At the ωB97M-V/C-PCM//B3LYP-D4 level, the wet-etch step in which aqueous F⁻ breaks the In-N bond of the InN cluster model In(OH)2(H2O)-NHIn(OH)2(H2O) (3 further explicit waters, etchant at 1 mol/L, a path on which the metal first binds the new group) (remark: this method missed its lab check; the metal has fewer neighbors than in many solids, so may react far more easily than its film; the metal may hold too few waters; ωB97M-V's barriers on metals are below measured ones; forms with a further bridge, which can be much lower, were left out) shows a Gibbs free energy of activation ΔG‡ at 25 °C for the greatest climb from the reactants or any previously reached minimum of 57.9 kJ/mol and a base-10 logarithm of the per-bond Eyring rate in s⁻¹ at 25 °C and an etchant concentration of 1 mol L⁻¹ of 2.6.

At the ωB97M-V/C-PCM//B3LYP-D4 level, the cleavage of the Si–N bond of the silicon nitride cluster model SiF3-NHSiH3 by H3PO4 in aqueous solution (2 further explicit waters, etchant at 1 mol/L, an alternative to the lowest path found, associative path) (remark: this method missed its lab check; ωB97M-V's Si-N barriers are far below those from measured etch rates) shows a Gibbs free energy of activation ΔG‡ at 25 °C for the greatest climb from the reactants or any previously reached minimum of 53.2 kJ/mol.

At the ωB97M-V/C-PCM//B3LYP-D4 level, OH⁻-induced Si-H bond rupture in the SiH(GeH3)2-H cluster of SiGe, with N(CH3)4⁺, in water (3 further explicit waters, etchant at 1 mol/L, its parts already together, associative path) (remark: this method missed its lab check; rough, as its top isn't a saddle) shows a Gibbs free energy of activation ΔG‡ at 25 °C for the greatest climb from the reactants or any previously reached minimum of 56.9 kJ/mol and a log10 of the per-bond transition state theory rate in s⁻¹ at 25 °C with 1 M preformed etchant complex of 2.8.

At the DLPNO-CCSD(T)/CBS//B3LYP-D4 plus ωB97M-V/SMD solvation level, the aqueous reaction of water with the SiO2 model cluster Si(OH)F2-OSiH3 that breaks the Si–O bond (2 further explicit waters, in pure water, associative path) (remark: this method missed its lab check) shows a Gibbs free energy of activation ΔG‡ at 25 °C for the greatest climb from the reactants or any previously reached minimum of 61.4 kJ/mol and a per-bond log10 TST rate (rate in s⁻¹) in water alone at T = 25 °C of 2.0.

At the ωB97M-V/C-PCM//B3LYP-D4 level, the breaking by HF2⁻ in the presence of NH4⁺, in water, of the Si-Si bond of a corner SiF-Si on a ten-atom silicon cage capped with H (a (111)-face cluster model of silicon) (3 further explicit waters, etchant at 1 mol/L, its parts already together, associative path) (remark: this method missed its lab check) shows a Gibbs free energy of activation ΔG‡ at 25 °C for the greatest climb from the reactants or any previously reached minimum of 93.9 kJ/mol and a log10 of the per-bond transition state theory rate in s⁻¹ at 25 °C with 1 M preformed etchant complex of -3.7.

At the ωB97M-V/C-PCM//B3LYP-D4 level, HF-mediated Si–O bond scission in aqueous SiF3-OGa(OH)2(H2O) (a molecular model of gallium silicate) (3 further explicit waters, etchant at 1 mol/L, associative path) (remark: this method missed its lab check; the metal has fewer neighbors than in many solids, so may react far more easily than its film; the metal may hold too few waters; forms with a further bridge, which can be much lower, were left out) shows a Gibbs free energy of activation ΔG‡ at 25 °C for the greatest climb from the reactants or any previously reached minimum of 37.6 kJ/mol and a base-10 logarithm of the per-bond Eyring rate in s⁻¹ at 25 °C and an etchant concentration of 1 mol L⁻¹ of 6.2.

At the LC-ωPBE-D3(BJ)/SMD//B3LYP-D4 level, the oxidation of the Ge–Si bond in the SiGe cluster model Ge(SiH3)F2-SiH3 by HO2⁻ in water (3 further explicit waters, etchant at 1 mol/L, a third alternative to the lowest path found, multistep oxidation) (remark: this method missed its lab check; rough, as a constrained structure stands in for a saddle; ωB97M-V's barriers for Ge and SiGe are far above those from measured etch rates) shows a Gibbs free energy of activation ΔG‡ at 25 °C for the greatest climb from the reactants or any previously reached minimum of 78.9 kJ/mol.

At the ωB97M-V/C-PCM//B3LYP-D4 level, the aqueous reaction of water with the SiBN model cluster SiF3-NHBH2 that breaks the Si–N bond (3 further explicit waters, in pure water, an alternative to the lowest path found, associative path) (remark: this method missed its lab check; rough, as a constrained structure stands in for a saddle; a structure keeps a stray imaginary mode; ωB97M-V's Si-N barriers are far below those from measured etch rates) shows a Gibbs free energy of activation ΔG‡ at 25 °C for the greatest climb from the reactants or any previously reached minimum of 60.9 kJ/mol.

According to ωB97M-V/SMD//B3LYP-D4, the arsenic-doped silicon cluster model SiF3–AsH2 undergoing Si–As bond cleavage by HF2⁻ (aq) (3 further explicit waters, etchant at 1 mol/L, associative path) (remark: this method missed its lab check; rough, as its top isn't a saddle) has a Gibbs free energy of activation ΔG‡ at 25 °C for the greatest climb from the reactants or any previously reached minimum of 32.2 kJ/mol, a base-10 logarithm of the per-bond Eyring rate in s⁻¹ at 25 °C and an etchant concentration of 1 mol L⁻¹ of 7.1 and a log k2 (Eyring, per bond, k2 in M⁻¹ s⁻¹, 25 °C, infinite dilution) of 7.1.

According to ωB97M-V/SMD//B3LYP-D4, low-k OSG hydrolysis in water with NH3 assisting (cluster Si(OSiH3)2(OH)-CH3, Si-C bond broken) (3 further explicit waters, etchant at 1 mol/L, associative path) (remark: this method missed its lab check) has a Gibbs free energy of activation ΔG‡ at 25 °C for the greatest climb from the reactants or any previously reached minimum of 164.6 kJ/mol, a base-10 logarithm of the per-bond Eyring rate in s⁻¹ at 25 °C and an etchant concentration of 1 mol L⁻¹ of -16.0 and a log k2 (Eyring, per bond, k2 in M⁻¹ s⁻¹, 25 °C, infinite dilution) of -16.0.

According to r²SCAN-D4/SMD//B3LYP-D4, the aqueous cleavage of the Si-O bond of Si(CH2Cl)(CH3)2-OSiH3 (a cluster model of a silylated oxide or low-k film) by HF (3 further explicit waters, etchant at 1 mol/L, associative path) (remark: this method missed its lab check) has a Gibbs free energy of activation ΔG‡ at 25 °C for the greatest climb from the reactants or any previously reached minimum of 94.4 kJ/mol and a base-10 logarithm of the per-bond Eyring rate in s⁻¹ at 25 °C and an etchant concentration of 1 mol L⁻¹ of -3.7.

At the ωB97M-V/SMD//B3LYP-D4 level, the aqueous cleavage of the Si-Si bond of Si(OH)3-SiH(SiH3)2 (a cluster model of silicon) by OH⁻ (3 further explicit waters, etchant at 1 mol/L, associative path) (remark: this method missed its lab check) shows a Gibbs free energy of activation ΔG‡ at 25 °C for the greatest climb from the reactants or any previously reached minimum of 51.0 kJ/mol, a base-10 logarithm of the per-bond Eyring rate in s⁻¹ at 25 °C and an etchant concentration of 1 mol L⁻¹ of 3.9 and a log k2 (Eyring, per bond, k2 in M⁻¹ s⁻¹, 25 °C, infinite dilution) of 6.8.

According to r²SCAN-D4/SMD//B3LYP-D4, the aqueous-phase oxidation of AlCl2(H2O)-SbH2 (a model cluster for AlSb) with Br2 at the Al-Sb bond (3 further explicit waters, etchant at 1 mol/L, one-step oxidation) (remark: this method missed its lab check; rough, as its top isn't a saddle; the metal has fewer neighbors than in many solids, so may react far more easily than its film; the metal may hold too few waters; ωB97M-V's barriers on metals are below measured ones) has a Gibbs free energy of activation ΔG‡ at 25 °C for the greatest climb from the reactants or any previously reached minimum of 22.5 kJ/mol and a base-10 logarithm of the per-bond Eyring rate in s⁻¹ at 25 °C and an etchant concentration of 1 mol L⁻¹ of 8.8.

According to r²SCAN-D4/SMD//B3LYP-D4, the bond-cleaving attack of HF, accompanied by H3PO4, on the Si–N bond of the Si3N4 cluster model Si(NH2)2(OH)-N(SiH3)2 in water (3 further explicit waters, etchant at 1 mol/L, its parts already together, associative path) (remark: this method missed its lab check; probably overstates the barrier, as another protonated group would leave first; ωB97M-V's Si-N barriers are far below those from measured etch rates) has a Gibbs free energy of activation ΔG‡ at 25 °C for the greatest climb from the reactants or any previously reached minimum of 45.3 kJ/mol and a log10 of the per-bond transition state theory rate in s⁻¹ at 25 °C with 1 M preformed etchant complex of 4.9.

According to LC-ωPBE-D3(BJ)/SMD//B3LYP-D4, Hf-O bond breaking by H2O2(aq), without O-O scission, in HfO2 modeled as a Hf(OH)2F-OHf(OH)3 cluster (3 further explicit waters, etchant at 1 mol/L, a path on which the metal first binds the new group) (remark: this method missed its lab check; the metal has fewer neighbors than in many solids, so may react far more easily than its film; the metal may hold too few waters; ωB97M-V's barriers on metals are below measured ones; forms with a further bridge, which can be much lower, were left out) has a Gibbs free energy of activation ΔG‡ at 25 °C for the greatest climb from the reactants or any previously reached minimum of 65.3 kJ/mol and a base-10 logarithm of the per-bond Eyring rate in s⁻¹ at 25 °C and an etchant concentration of 1 mol L⁻¹ of 1.4.

According to r²SCAN-D4/SMD//B3LYP-D4, Si–Ge bond cleavage in SiH(OH)2-GeH3 (a cluster model of SiGe) by NH2O⁻ in aqueous solution (3 further explicit waters, etchant at 1 mol/L, associative path) (remark: this method missed its lab check; ωB97M-V's barriers for Ge and SiGe are far above those from measured etch rates) has a Gibbs free energy of activation ΔG‡ at 25 °C for the greatest climb from the reactants or any previously reached minimum of 40.9 kJ/mol and a base-10 logarithm of the per-bond Eyring rate in s⁻¹ at 25 °C and an etchant concentration of 1 mol L⁻¹ of 5.6.

At the LC-ωPBE-D3(BJ)/SMD//B3LYP-D4 level, the B(OH)2-OSi(OH)3 + H3O⁺ acid hydrolysis reaction in water (B-O cleavage, borosilicate glass cluster model) (6 further explicit waters, etchant at 1 mol/L, associative path) (remark: this method missed its lab check; probably too high, as the hydronium must stay beside the bond) shows a Gibbs free energy of activation ΔG‡ at 25 °C for the greatest climb from the reactants or any previously reached minimum of 52.6 kJ/mol and a base-10 logarithm of the per-bond Eyring rate in s⁻¹ at 25 °C and an etchant concentration of 1 mol L⁻¹ of 3.6.

At the ωB97M-V/C-PCM//B3LYP-D4 level, HF2⁻-mediated Ge–O cleavage of Ge(OH)F2-OSiH3, a cluster model of oxidized SiGe, in aqueous solution (3 further explicit waters, etchant at 1 mol/L, associative path) (remark: this method missed its lab check) shows an effective activation Gibbs energy at 25 °C (maximum rise above the lowest preceding minimum, reactants and off-path minima included) of 42.8 kJ/mol and a base-10 logarithm of the per-bond Eyring rate in s⁻¹ at 25 °C and an etchant concentration of 1 mol L⁻¹ of 5.3.

At the r²SCAN-D4/SMD//B3LYP-D4 level, Si–Si bond cleavage in the silicon cluster model SiHF2-SiH3 by HF2⁻ in the presence of NH4⁺ in aqueous solution (3 further explicit waters, etchant at 1 mol/L, its parts already together, associative path) (remark: this method missed its lab check) shows a Gibbs free energy of activation ΔG‡ at 25 °C for the greatest climb from the reactants or any previously reached minimum of 61.9 kJ/mol and a log10 of the per-bond transition state theory rate in s⁻¹ at 25 °C with 1 M preformed etchant complex of 2.0.

According to r²SCAN-D4/SMD//B3LYP-D4, the aqueous oxidation of the Si-H bond of SiH(GeH3)2-H (a cluster model of SiGe) by H2O2 with HF (3 further explicit waters, etchant at 1 mol/L, its parts already together, an alternative to the lowest path found, one-step oxidation) (remark: this method missed its lab check) has a Gibbs free energy of activation ΔG‡ at 25 °C for the greatest climb from the reactants or any previously reached minimum of 114.3 kJ/mol.

At the LC-ωPBE-D3(BJ)/SMD//B3LYP-D4 level, Si-N bond breaking by H2PO4⁻ (aqueous, SiO_xN_y cluster model Si(OSiH3)(NH2)2-NHSiH3) (3 further explicit waters, etchant at 1 mol/L, associative path) (remark: this method missed its lab check; ωB97M-V's Si-N barriers are far below those from measured etch rates) shows a Gibbs free energy of activation ΔG‡ at 25 °C for the greatest climb from the reactants or any previously reached minimum of 34.7 kJ/mol and a base-10 logarithm of the per-bond Eyring rate in s⁻¹ at 25 °C and an etchant concentration of 1 mol L⁻¹ of 6.7.

At the PBE0-D3(BJ)/SMD//B3LYP-D4 level, aqueous acid attack by H3O⁺ on cluster-modeled AlSb (AlCl2(H2O)-SbH2) with hydrolytic Al-Sb bond rupture (3 further explicit waters, etchant at 1 mol/L, hydrolysis) (remark: this method missed its lab check; the metal has fewer neighbors than in many solids, so may react far more easily than its film; the metal may hold too few waters; ωB97M-V's barriers on metals are below measured ones) shows a Gibbs free energy of activation ΔG‡ at 25 °C for the greatest climb from the reactants or any previously reached minimum of 44.7 kJ/mol and a base-10 logarithm of the per-bond Eyring rate in s⁻¹ at 25 °C and an etchant concentration of 1 mol L⁻¹ of 5.0.

At the DLPNO-CCSD(T)/CBS//B3LYP-D4 plus ωB97M-V/SMD solvation level, the [B(OH)3-OSiH3]⁻ B-O bond cleaved by HF in water (cluster model of borosilicate glass) (3 further explicit waters, etchant at 1 mol/L, dissociative path) (remark: this method missed its lab check) shows a Gibbs free energy of activation ΔG‡ at 25 °C for the greatest climb from the reactants or any previously reached minimum of 36.0 kJ/mol and a base-10 logarithm of the per-bond Eyring rate in s⁻¹ at 25 °C and an etchant concentration of 1 mol L⁻¹ of 6.5.

At the r²SCAN-D4/SMD//B3LYP-D4 level, the oxidation of the Ge–Si bond in GeH(SiH3)(OH)-SiH3 (a cluster model of SiGe) by aqueous H2O2 in the presence of HCl (3 further explicit waters, etchant at 1 mol/L, its parts already together, multistep oxidation) (remark: this method missed its lab check; ωB97M-V's barriers for Ge and SiGe are far above those from measured etch rates) shows a Gibbs free energy of activation ΔG‡ at 25 °C for the greatest climb from the reactants or any previously reached minimum of 75.1 kJ/mol and a log10 of the per-bond transition state theory rate in s⁻¹ at 25 °C with 1 M preformed etchant complex of -0.4.